First-principles data

r2SCAN+rVV10 run on CuLiS in Ibam, No. 72 finished: volume = 15.1 Å³ per atom
r2SCAN run on InScZr8 in P2_1/m, No. 11 finished: formation energy = -0.10 eV per atom
r2SCAN+rVV10 run on Cl6CrY in R3, No. 146 finished: largest atomic moment = 2.70 μB, magnetisation = 0.17 T, lead of parallel spins over the best other order = 0.0 meV per magnetic atom
r2SCAN+rVV10 run on AlLiS2 in Pna2_1, No. 33 finished: density = 2.07 g/cm³, energy above competing phases = -78 meV/atom, cohesive energy = 4.35 eV/atom